When HfGe₂N₄ (No. 160) is calculated with HSE06@PBE, the theoretical band-gap energy is 2.14 eV.

We ran B3LYP on Al₃NP₂ (No. 156) (+3% biaxial strain in the (0001) plane) and found that its theoretical band-gap energy is 1.58 eV.

We ran PW91 on Ti2InC (P63/mmc) (at 6 GPa) and found that its theoretical band-gap energy is 0.00 eV. When Ti2InC (P63/mmc) at ambient pressure is measured, the band gap is 0 eV (a metal, no gap).

We ran PBE0 on HfZrTiO6 (P3m1) and found that its theoretical band-gap energy is 4.05 eV.